DFT (PBEsol) run on RhRu3 [Pm-3m] (remark: doubtful) finished: energy of mixing from Ru and Rh in the Fm-3m structure = -10.87 meV/atom
DFT (r2SCAN) run on RhRu [P4/mmm] (remark: doubtful) finished: energy of mixing from Ru and Rh in the Fm-3m structure = -2.815 meV/atom